crystal  space group  case  theory  remark  result
Si(BO3)Cl  Cc  -  G0W0@r2SCAN  -  calculated band gap by G0W0 9.88 eV
Pd11Tl5  I4/mmm  -  r2SCAN  -  net moment 0.00 μB per atom
GaN: the GaN(10−10) surface with 4 Mg added and 3 Ga removed, structure 57dd98  -  -  Ours   (PBEsol)  -  energy from the start 0.30 eV
AcNi2Th2N5  Immm  neutral N vacancy defect (v_N)  PBEsol  -  change of the net moment by a vacancy 0.00 μB
ThNF  R-3m  -  HSE06  -  calculated least direct gap 3.27 eV
Mg2Pt3Ge  R-3m  -  r2SCAN  -  net moment 0.00 μB per atom
CsRu2P2  Amm2  (001) surface  r2SCAN+rVV10  -  surface energy 0.34 J/m²
AuGaO2  P63/mmc  (10-10) surface, against: TiO2  HSE06, with the vacuum from r2SCAN+rVV10  -  ionisation energy by HSE06 5.50 eV; electron affinity by HSE06 4.44 eV
SnSe with Na impurities at 10^17.5 cm⁻³, grown at 300 °C under conditions corresponding to 1 on a scale from anion-poor (0) to anion-rich (1)  -  -  Ours   (r2SCAN)  an upper limit  log10 of the compensating charge per cm³ 12
BaPt  P63/mmc  (21-30) surface  r2SCAN+rVV10  -  work function 2.36 eV
Sn dopant in Al28Ga20N48 under an applied strain of +2%  -  -  VASP (PBEsol, Makov-Payne)  -  (+/−) depth -0.302 eV; correlation energy U 0.695 eV; optical ionisation energy 0.853 eV
C15 NaPt2  Fd-3m  (100) surface  r2SCAN  -  surface energy 1.41 J/m²
Nd3Cu4Ge4(011) surface  Immm  -  r2SCAN  -  surface energy 1.23 J/m²
ThZr2W3Re3(0001) surface  P-3m1  alternative termination  r2SCAN  -  surface energy 2.03 J/m²
TiNiAs(331) surface  F-43m  without spin polarization  r2SCAN+rVV10  -  surface energy 1.52 J/m²
Y2Pt2O7  Fd-3m  -  r2SCAN  -  volume 12.0 Å³ per atom
PrCo2Ga7(001) surface  I4/mmm  -  RPBE  -  adsorption energy of C by RPBE 3.32 eV; adsorption energy of CH3 by RPBE 0.78 eV; adsorption energy of C less that of CH3 by RPBE 2.54 eV
CuFe2S6(010) surface  P21/c  -  r2SCAN+rVV10  -  work function 5.07 eV
LaMgPd2  Fm-3m  -  r2SCAN  -  net moment 0.00 μB per atom
In2O3: In2O3 with 1 N, 2 O and 1 H added, structure cf1811  -  -  Ours   (PBEsol)  -  energy from the start -0.07 eV
Pt9Au(001) surface  C2/m  -  PET-MAD  -  transition-state energy for splitting H2O by a learned potential, which relaxed the structures 0.17 eV; adsorption energy of whole H2O by a learned potential, which relaxed the structures -0.58 eV; energy of H2O's fragments side by side by a learned potential, which relaxed the structures 0.14 eV
CsRu2S2  I4/mmm  -  PBE  -  net moment 0.00 μB per atom
ZnBeS2  P-4m2  -  r2SCAN  -  volume 16.9 Å³ per atom
tetragonal Ruddlesden-Popper Sr3Hf2O7  -  -  r2SCAN  -  volume 14.7 Å³ per atom